Calculated properties

compound; system; theory; remark; result
Rh grown on Rh(211) by thermal MeCpRh(CHD)/HCOOH ALD; doses: 10 Pa for 2 s then 100 Pa for 10 s, with 5 s purges, chd: 1,3-cyclohexadiene; a mean-field microkinetic model on rev-vdW-DF2 (worse than guessing on published processes); "this model missed its lab check; every site acts as a step edge in the model; the precursor already loosens a ligand as it lands; the model has no sink for the precursor's carbon, so any that stays limits growth; by-products leave only because the model's crowding weakens their binding; self-limited growth, with solid C favoured; growth that counts as self-limited may still rise with the dose"; net Rh loading per cycle at T = 300 °C 6.4 atoms/nm²
In_2/1T-PtSe2 (monolayer); lowest in energy among the flat-lying isomers; r2SCAN+rVV10; -; "minimum intra-cluster In-In bond length 3.46 Å; shortest interatomic distance to Se in the surface 2.92 Å; net Bader charge of the cluster 1.05 e; cluster-projected net spin moment, Hirshfeld scheme 0.2 μB; E_adh, frozen free-cluster reference (positive = bound) 2.41 eV"